BeTe in P4_2/mnm
functional: HSE06 with spin-orbit coupling
theoretical band gap: 2.31 eV
experiment: BeTe (F-43m): band gap 2.8 eV (indirect)

Nb8NiBeSi2 in P422
functional: DFT-r2SCAN
net magnetic moment μ: 0.00 μB/atom

Ba7Cu4Ir4SbO24 in P1
functional: r2SCAN+U
volume: 13.4 Å³ per atom

Ag2CdGeS4 in Pmn2_1, (110) face
functional: DFT-r2SCAN
E_surf: 0.28 J/m²

AgCuMgSiTe3Se in Pc
functional: HSE06 with spin-orbit coupling where it matters, at 300 K
m*_DOS,h (HSE06): 0.50 mₑ

Sc3ZrN in Pm-3m, (221) face
functional: DFT-r2SCAN
vacuum work function: 3.31 eV

PtTe2 in P-3m1
functional: r2SCAN+rVV10
ρ_calc: 9.97 g cm⁻³
energy above the convex hull of competing phases: -80 meV/atom
cohesive energy per atom: 4.14 eV/atom
N(E_F): 0.40 per eV per atom
experiment: density 10.16 g/cm³ (moncheite)

Na3SbBr6 in P21/c
functional: the study of doping limits (r2SCAN+rVV10, against HSE06's band edges)
n-type doping limit (E_CBM − E_F): 2.17 eV